DFT results

the gas-phase insertion Zn(CH3)2 + SiF2 → Zn(SiF2CH3)(CH3) by ωB97X-D3(BJ) -> Zn···C distance for the cleaved bond in the product 3.66 Å, Zn–C Mayer bond order in the product (broken bond) 0.00, d(Zn–Si) of the new bond in the product 2.37 Å, Mayer bond order between the newly bonded Zn and Si atoms in the product 0.89, d(Si–C) of the new bond in the product 1.86 Å, Mayer bond order between the newly bonded Si and C atoms in the product 1.12
gaseous ZnEtBr⁺, doublet, cation of: bromo(ethyl)zinc by ωB97X-D3(BJ) -> distance between the central Zn atom and a coordinating C atom 2.142 Å, zinc–bromine distance 2.189 Å, Br–Zn–C interatomic angle 178 degrees
gaseous Zn(iPr)2, name: diisopropylzinc by ωB97X-D3(BJ) -> distance between the central Zn atom and a coordinating C atom 1.965 Å, angle between two Zn–C bonds 180 degrees
gaseous Zn(CF3)⁺, singlet, cation of: (trifluoromethyl)zinc by ωB97X-D3(BJ) -> zinc–carbon distance 2.097 Å
gaseous ZnEt(SiMe3)⁻, doublet, anion of: ethyl(trimethylsilyl)zinc by ωB97X-D3(BJ) (remark: the ion is at best metastable) -> distance between the central Zn atom and a coordinating C atom 2.034 Å, zinc–silicon distance 2.426 Å, C–Zn–Si interatomic angle 129 degrees
gaseous ZnMe(OPh)⁺, doublet, cation of: methyl(phenoxo)zinc by ωB97X-D3(BJ) -> distance between the central Zn atom and a coordinating C atom 1.912 Å, zinc–oxygen distance 1.875 Å, C–Zn–O interatomic angle 178 degrees
gaseous ZnEt(nPr), name: ethyl(propyl)zinc by ωB97X-D3(BJ) -> distance between the central Zn atom and a coordinating C atom 1.957 Å, angle between two Zn–C bonds 178 degrees
gaseous ZnMeI⁻, doublet, anion of: iodo(methyl)zinc by ωB97X-D3(BJ) -> zinc–carbon distance 2.035 Å, zinc–iodine distance 2.671 Å, C–Zn–I interatomic angle 115 degrees
gaseous ZnEt by PBE0-D3(BJ) -> Zn-C bond length (central atom to ligand) 2.043 Å, intrinsic atomic orbital partial charge on the central zinc 0.51 e, Bader charge of the central Zn atom 0.28 e
gaseous ZnEt2(NMe3) by PBE0-D3(BJ) -> Zn-C bond length (central atom to ligand) 1.964 Å, Zn-N bond length (central atom to ligand) 2.379 Å, intrinsic atomic orbital partial charge on the central zinc 1.20 e, Bader charge of the central Zn atom 0.84 e
pre-reaction complex of the gas-phase ligand exchange Rh(CH<sub>2</sub>CHCH<sub>2</sub>)(CO)<sub>2</sub> + Zn(C<sub>2</sub>H<sub>5</sub>)<sub>2</sub> → Rh(C<sub>2</sub>H<sub>5</sub>)(CO)<sub>2</sub> + Zn(CH<sub>2</sub>CHCH<sub>2</sub>)(C<sub>2</sub>H<sub>5</sub>), singlet state by ωB97X-D3(BJ) -> d(Zn–C) for the bond formed by the reaction 3.32 Å, Zn–C Mayer BO (bond made in the reaction) 0.00
reactant complex of the gas-phase ligand exchange Si(CH3)3(N(CH3)2) + Zn(C2H5)2 → Si(CH2CH3)(CH3)2(N(CH3)2) + Zn(C2H5)(CH3), singlet state by ωB97X-D3(BJ) -> d(Zn–C) for the bond formed by the reaction 3.17 Å, Zn–C Mayer BO (bond made in the reaction) 0.04
saddle point for the gas-phase Zn(CH<sub>3</sub>)<sub>2</sub> + SiH<sub>4</sub> → Zn(SiH<sub>3</sub>)(CH<sub>3</sub>) + CH<sub>4</sub> silylation reaction, via the spin-singlet route by ωB97X-D3(BJ) -> length of the breaking Zn–C bond 2.14 Å, Mayer bond order of the breaking Zn–C bond 0.63, length of the breaking H–Si bond 1.91 Å, Mayer bond order of the breaking H–Si bond 0.36, forming Zn–Si bond length 2.61 Å, Mayer bond order of the forming Zn-Si bond 0.46
gaseous ZnMe(OCH2CF3), name: methyl(2,2,2-trifluoroethoxo)zinc by ωB97X-D3(BJ) -> distance between the central Zn atom and a coordinating C atom 1.923 Å, zinc–oxygen distance 1.801 Å, C–Zn–O interatomic angle 174 degrees
gaseous ZnMe(NSi2H6)⁺, doublet, cation of: (disilylamido)(methyl)zinc by ωB97X-D3(BJ) -> zinc–carbon distance 1.913 Å, zinc–nitrogen distance 1.939 Å, C–Zn–N interatomic angle 180 degrees
gaseous ZnEt2(OH2), name: aquadiethylzinc by ωB97X-D3(BJ) -> distance between the central Zn atom and a coordinating C atom 1.973 Å, zinc–oxygen distance 2.371 Å, angle between two Zn–C bonds 165 degrees, θ<sub>min</sub>(C–Zn–O) 97 degrees, largest angle subtended at Zn by C and O 98 degrees
gaseous ZnMe(hfac)⁺, doublet, cation of: (hexafluoroacetylacetonato)(methyl)zinc by ωB97X-D3(BJ) -> distance between the central Zn atom and a coordinating C atom 1.926 Å, smallest zinc–oxygen internuclear separation (central atom to ligand) 2.105 Å, longest Zn(center)–O(ligand) distance 2.114 Å, θ<sub>min</sub>(C–Zn–O) 138 degrees, largest angle subtended at Zn by C and O 140 degrees, angle between two Zn–O bonds 82 degrees
gaseous ZnEt2(NCMe), name: (acetonitrile)diethylzinc by ωB97X-D3(BJ) -> distance between the central Zn atom and a coordinating C atom 1.969 Å, zinc–nitrogen distance 2.490 Å, angle between two Zn–C bonds 167 degrees, θ<sub>min</sub>(C–Zn–N) 96 degrees, largest angle subtended at Zn by C and N 97 degrees
gaseous ZnMe2 by PBE0-D3(BJ) -> Zn-C bond length (central atom to ligand) 1.926 Å, intrinsic atomic orbital partial charge on the central zinc 1.17 e, Bader charge of the central Zn atom 0.82 e
gaseous ZnMe(GeH3), name: (germyl)(methyl)zinc by ωB97X-D3(BJ) -> zinc–carbon distance 1.950 Å, zinc–germanium distance 2.387 Å, C–Zn–Ge interatomic angle 180 degrees
gaseous ZnEt(OiPr)⁻, doublet, anion of: ethyl(isopropoxo)zinc by ωB97X-D3(BJ) (remark: the ion is at best metastable) -> distance between the central Zn atom and a coordinating C atom 2.036 Å, zinc–oxygen distance 1.907 Å, C–Zn–O interatomic angle 119 degrees
gaseous ZnMe(OPh)⁻, doublet, anion of: methyl(phenoxo)zinc by ωB97X-D3(BJ) -> distance between the central Zn atom and a coordinating C atom 2.035 Å, zinc–oxygen distance 1.980 Å, C–Zn–O interatomic angle 119 degrees
gaseous ZnMe(NCO), name: (isocyanato)(methyl)zinc by ωB97X-D3(BJ) -> distance between the central Zn atom and a coordinating C atom 1.921 Å, zinc–nitrogen distance 1.808 Å, C–Zn–N interatomic angle 180 degrees
gaseous Zn(C2H5)(dmap), dmap: 1-dimethylamino-2-propoxide by PBE0-D3(BJ) -> Zn-C bond length (central atom to ligand) 1.941 Å, Zn-N bond length (central atom to ligand) 2.262 Å, Zn-O bond length (central atom to ligand) 1.828 Å, central-atom Zn partial charge, IAO scheme 1.29 e, Bader charge on the central Zn 1.00 e
gaseous ZnEt(OH)⁺, doublet, cation of: ethyl(hydroxo)zinc by ωB97X-D3(BJ) -> distance between the central Zn atom and a coordinating C atom 2.125 Å, zinc–oxygen distance 1.751 Å, C–Zn–O interatomic angle 171 degrees
gas-phase metathesis of Zn(CH<sub>3</sub>)<sub>2</sub> with SiH<sub>3</sub>N(CH<sub>3</sub>)<sub>2</sub> to form Zn(N(CH<sub>3</sub>)<sub>2</sub>)(CH<sub>3</sub>) and SiH<sub>3</sub>CH<sub>3</sub> by ωB97X-D3(BJ) -> d(Zn-C) for the reacting bond of reactant 1 1.94 Å, MBO(Zn–C) for the reacting bond in the first reactant 1.01, Hirshfeld stockholder charge of the first reactant's zinc atom 0.48 e, d(Si–N) of the reacting bond in the second reactant 1.72 Å, MBO(Si–N) for the reacting bond in the second reactant 1.11, Hirshfeld (stockholder) charge of silicon in the second reactant 0.34 e
gaseous ZnEt(nBu), name: butyl(ethyl)zinc by ωB97X-D3(BJ) -> distance between the central Zn atom and a coordinating C atom 1.957 Å, angle between two Zn–C bonds 178 degrees
gaseous ZnMe(NHMe) by PBE0-D3(BJ) -> Zn-C bond length (central atom to ligand) 1.910 Å, Zn-N bond length (central atom to ligand) 1.801 Å, intrinsic atomic orbital partial charge on the central zinc 1.25 e, Bader charge of the central Zn atom 0.93 e
transition state of the gas-phase ligand exchange Mo(CH2CHCH2)Cp(CO)2 + Zn(C2H5)2 → Mo(C2H5)Cp(CO)2 + Zn(CH2CHCH2)(C2H5), step 1 of the 2-step path with 2S+1 = 1 by ωB97X-D3(BJ) -> d(Zn–C) for the bond formed by the reaction 2.69 Å, Zn–C Mayer BO (bond made in the reaction) 0.25
gaseous ZnMe(NiPr2) by PBE0-D3(BJ) -> Zn-C bond length (central atom to ligand) 1.913 Å, Zn-N bond length (central atom to ligand) 1.819 Å, intrinsic atomic orbital partial charge on the central zinc 1.25 e, Bader charge of the central Zn atom 0.92 e
gaseous ZnEt(SH), name: ethyl(sulfanyl)zinc by ωB97X-D3(BJ) -> distance between the central Zn atom and a coordinating C atom 1.944 Å, zinc–sulfur distance 2.173 Å, C–Zn–S interatomic angle 179 degrees
product complex of the gas-phase ligand exchange Al(CH3CH(CH3)O)(CH3)2 + Zn(C2H5)2 → Al(CH3CH(CH3)O)(C2H5)(CH3) + Zn(C2H5)(CH3), singlet state by ωB97X-D3(BJ) -> d(Zn–C) for the bond formed by the reaction 2.15 Å, Zn–C Mayer BO (bond made in the reaction) 0.59